First-principles data

Q: What does HSE06 give for Hg₄Mg₂S₃Se₃ (space group No. 10)?
A: The theoretical band gap is 0.00 eV.

Task: estimate the PBEsol result for K₄SiGeAs₄ (space group No. 23).
Answer: theoretical band gap 0.79 eV

Q: What does LDA give for InAl3AsP3 (space group Amm2)?
A: The theoretical band gap is 0.90 eV.

Q: What does AM05 give for Ga₃InAu₄Hf₄ (space group No. 215)?
A: The theoretical band gap is 0.49 eV.

Q: What does GFN1-xTB (tight binding) give for Zr₄SeS (space group No. 12)?
A: The theoretical band gap is 0.00 eV.

Task: estimate the PBEsol result for Al₂In₂P₃Sb (space group No. 160) (on the lattice of Ga2Al2P3Sb).
Answer: theoretical band gap 0.37 eV

Task: estimate the HSE06 result for Al₆NiCo₃Ti₂ (space group No. 107).
Answer: theoretical band gap 0.00 eV

Q: What does LDA give for Mg₅S₃SeTe (space group No. 44) (+6.75% shear strain between [100] and [010])?
A: The theoretical band gap is 1.70 eV.